{"compound": "α-NbO2", "space_group": "I41/a", "method": "r²SCAN+D3(BJ)", "direction-averaged hole mass m_h (harmonic mean) [m_0]": 3.161}